Computed values

α-AlF₃(011̄2) plus one AlF₃ unit, reaction Al* + F* + H2O(g) → Al(OH)* + HF(g) at the added Al atom (originally bonded to 5 F), simulation cell with a 1.92 nm² cross-section parallel to the surface by RPBE//r²SCAN+rVV10 (remark: not checked against measurements) → ligand-uptake reaction energy 0.16 eV
β-ZrF4(-111), reaction Zr(C2H5)3* + F* + Zn(C2H5)2(g) → Zr(C2H5)4* + ZnF(C2H5)(g) at a top Zr atom (originally bonded to 6 F), 1.80 nm² cell by RPBE//r²SCAN+rVV10 (remark: not checked against measurements) → ligand-uptake reaction energy 1.79 eV